Calculated properties

1. hexagonal Na2CO3 [P6_3/mmc, no. 194], ε_biax = +3% in the (0001) plane: WC computed minimum direct band gap 3.220 eV
2. trigonal ordered In0.5Ga0.5Sb [P3m1, no. 156], ε_biax = -3% in the (0001) plane: r2SCAN+rVV10 average volume per atom 30 Å³ per atom
3. monoclinic ordered Ta0.5Nb0.5WAs4 [Cm, no. 8]: DFT (LDA) (remark: doubtful: it includes the strain energy of another functional's geometry) E_form -0.3 eV/atom
4. tetragonal TiCo2Al [P4/mmm, no. 123]: DFT (PBEsol) lattice constant a 4.059 Å, lattice parameter c 2.896 Å, ρ 6.709 g cm⁻³, avg. NN distance r_NN 2.493 Å
5. Hf3Ti2NbN6 [Amm2], +1.12% shear strain between [001] and [010]: DFT (LDA) near-Fermi-level density of states (DOS, window half-width ≈ 0.4 eV) 0.351 states/eV per atom
6. Hf3ZrN4 [Cmmm], +1.5% biaxial strain in the (001) plane: DFT (PBE) near-Fermi-level density of states (DOS, window half-width ≈ 0.2 eV) 0.300 states/eV per atom
7. monoclinic ordered GeS0.375Se0.25Te0.375 [C2/m, no. 12], at a pressure of 3 GPa: PBE0 computed minimum direct band gap 0.687 eV
8. orthorhombic CdGeAs2 [Amm2, no. 38], ε_biax = -2% in the (001) plane: DFT (PBE) near-Fermi-level density of states (DOS, window half-width ≈ 0.4 eV) 0.274 states/eV per atom, elastic strain energy 3.917 meV per atom, half-trace of the in-plane stress tensor (compression negative) -1.164 GPa